DFT results

r2SCAN+U gives PbNiO3 [R3c, rhombohedral] an elastic stiffness constant C11 of 271 GPa, an elastic stiffness constant C12 of 131 GPa, an elastic stiffness constant C13 of 101 GPa, an elastic stiffness constant C33 of 187 GPa, an elastic stiffness constant C44 of 73.7 GPa and an elastic stiffness constant C14 of -0.9 GPa.
r2SCAN gives La5CoAl2 [Pbam] an elastic stiffness constant C44 of 25.5 GPa, an elastic stiffness constant C55 of 22.1 GPa and an elastic stiffness constant C66 of 13.2 GPa.
r2SCAN gives Mn6AlGe [Pm-3] an elastic stiffness constant C11 of 194 GPa, an elastic stiffness constant C12 of 14.6 GPa and an elastic stiffness constant C44 of 50.3 GPa.
r2SCAN gives SrRhF6 [R-3, rhombohedral] an elastic stiffness constant C11 of 22.9 GPa, an elastic stiffness constant C12 of 8.9 GPa, an elastic stiffness constant C13 of 12.9 GPa, an elastic stiffness constant C33 of 38.0 GPa, an elastic stiffness constant C44 of 18.7 GPa and an elastic stiffness constant C14 of -7.3 GPa.
r2SCAN gives NpOS [P4/nmm] an elastic stiffness constant C11 of 248 GPa, an elastic stiffness constant C12 of 81.1 GPa, an elastic stiffness constant C13 of 96.3 GPa, an elastic stiffness constant C33 of 197 GPa, an elastic stiffness constant C44 of 68.6 GPa and an elastic stiffness constant C66 of 78.9 GPa.
r2SCAN predicts that LiAgV2O4F4 [P2/c, monoclinic] has an elastic stiffness constant C44 of 38.2 GPa, an elastic stiffness constant C55 of 29.7 GPa, an elastic stiffness constant C66 of 15.8 GPa, an elastic stiffness constant C15 of 4.3 GPa, an elastic stiffness constant C25 of 0.0 GPa and an elastic stiffness constant C35 of 5.9 GPa.
r2SCAN gives Sc6FeCo5 [Immm, orthorhombic] an elastic stiffness constant C11 of 175 GPa, an elastic stiffness constant C12 of 58.0 GPa, an elastic stiffness constant C13 of 67.9 GPa, an elastic stiffness constant C22 of 164 GPa, an elastic stiffness constant C23 of 60.7 GPa and an elastic stiffness constant C33 of 173 GPa.
r2SCAN predicts that Sr2Au3 [Immm, orthorhombic] has an elastic stiffness constant C44 of 19.1 GPa, an elastic stiffness constant C55 of 24.3 GPa and an elastic stiffness constant C66 of 22.0 GPa.